DFT results

a polar o-phase (Pca21) HfO2 (010) film with 5 layers of metal ions and vacuum on both sides (polar along c, both faces bare) was studied in HSE06 on r2SCAN+rVV10 geometries (remark: not checked against measurements; it may have no barrier to the lower form; only metastable), where its specific surface energy (mean of both faces) equals 2.0 J/m2, its ΔE vs. bulk monoclinic (P21/c) equals 717.6 meV per cation and its abs(E_vac(top face) − E_vac(bottom face)) equals 0.07 eV.

an M-phase (P21/c) Hf0.5Zr0.5O2 (111) film with 5 layers of metal ions and vacuum on both sides (interleaved Hf and Zr planes, top and bottom surfaces each with 3 HCl adsorbed per 49 Å² cell) was studied in one-shot HSE06 on r2SCAN+rVV10 orbitals and geometries (remark: not checked against measurements), where its specific surface energy (mean of both faces, relative to the crystal and free HCl at 0 K) equals 0.1 J/m2, its E_form from bulk monoclinic P21/c and free molecular HCl at 0 K equals 28.2 meV per cation and its energy of adsorption on the initially bare film, per HCl (negative when energetically favoured) equals -1.225 eV.

Within r2SCAN+rVV10, a polar o-phase (Pca21) ZrO2 (011) film with 8 layers of metal ions and vacuum on both sides (polarization axis c, -3% applied biaxial strain, 1 OH⁻ bound to the positively poled surface and as many H⁺ to the negatively poled one per 36 Å² cell) (remark: not checked against measurements; it may have no barrier to the lower form; only metastable) is found to have a specific surface energy (mean of both faces, relative to the equally strained crystal and free H2O at 0 K) of 1.3 J/m2, an energy relative to the bulk monoclinic (P21/c) phase without strain and free H2O at 0 K of 464.6 meV per cation and an energy relative to the most stable structure found for this film of 15 meV per cation.